hcp Ru (10-12)[1-210] symmetric tilt grain boundary containing Pt, substituting for Ru 1.3 Å from the boundary plane, one solute atom per 0.69 nm²; DFT (r2SCAN) (remark: this method missed its lab check); solute segregation energy, referenced to a substitutional site in bulk Ru (negative values favour segregation) -0.04 eV